Computed values

## gaseous MgI(NH2), name: amidoiodomagnesium
G0W0@ωB97X-D3(BJ)//ωB97X-D3(BJ) results
remark: not checked against measurements
ionisation energy of occupied level 2, counted from the highest, degenerate levels grouped: 9.8 eV
ionisation energy of occupied level 3, counted from the highest, degenerate levels grouped: 10.9 eV
ionisation energy of occupied level 4, counted from the highest, degenerate levels grouped: 12.9 eV
ionisation energy of occupied level 5, counted from the highest, degenerate levels grouped: 15.6 eV
ionisation energy of occupied level 6, counted from the highest, degenerate levels grouped: 20.5 eV
ionisation energy of occupied level 7, counted from the highest, degenerate levels grouped: 25.4 eV

## gaseous SnCl3(NMe2), name: trichloro(dimethylamido)tin
G0W0@ωB97X-D3(BJ)//ωB97X-D3(BJ) results
remark: not checked against measurements
ionisation energy of occupied level 2, counted from the highest, degenerate levels grouped: 12.0 eV
ionisation energy of occupied level 3, counted from the highest, degenerate levels grouped: 12.0 eV
ionisation energy of occupied level 4, counted from the highest, degenerate levels grouped: 12.4 eV
ionisation energy of occupied level 5, counted from the highest, degenerate levels grouped: 13.1 eV
ionisation energy of occupied level 6, counted from the highest, degenerate levels grouped: 13.7 eV
ionisation energy of occupied level 7, counted from the highest, degenerate levels grouped: 13.8 eV

## gaseous SnCl3(NC4H8), name: trichloro(pyrrolidino)tin
G0W0@ωB97X-D3(BJ)//ωB97X-D3(BJ) results
remark: not checked against measurements
ionisation energy of occupied level 2, counted from the highest, degenerate levels grouped: 11.8 eV
ionisation energy of occupied level 3, counted from the highest, degenerate levels grouped: 12.0 eV
ionisation energy of occupied level 4, counted from the highest, degenerate levels grouped: 12.1 eV
ionisation energy of occupied level 5, counted from the highest, degenerate levels grouped: 12.3 eV
ionisation energy of occupied level 6, counted from the highest, degenerate levels grouped: 12.6 eV
ionisation energy of occupied level 7, counted from the highest, degenerate levels grouped: 13.1 eV

## gaseous Sn(Me-amd)2, name: bis(N,N'-dimethylacetamidinato)tin
G0W0@ωB97X-D3(BJ)//ωB97X-D3(BJ) results
remark: not checked against measurements
ionisation energy of occupied level 2, counted from the highest, degenerate levels grouped: 7.6 eV
ionisation energy of occupied level 3, counted from the highest, degenerate levels grouped: 9.8 eV
ionisation energy of occupied level 4, counted from the highest, degenerate levels grouped: 10.7 eV
ionisation energy of occupied level 5, counted from the highest, degenerate levels grouped: 11.4 eV
ionisation energy of occupied level 6, counted from the highest, degenerate levels grouped: 12.8 eV
ionisation energy of occupied level 7, counted from the highest, degenerate levels grouped: 13.3 eV